DFT results

At the r2SCAN+rVV10 level, 2H-MoS2 (space group P63/mmc) with P replacing 2.08% of the S atoms (7.7×10²⁰ cm⁻³) (bulk layered crystal, periodic array of neutral dopants, at the undoped r2SCAN+rVV10 lattice, site symmetry 3m) (remark: not checked against measurements) shows an average P nearest-neighbor distance of 2.425 Å, a P displacement from the substitutional site of 0.05 Å and an average first-nearest-neighbor (1NN) distance at the host site prior to substitution of 2.405 Å.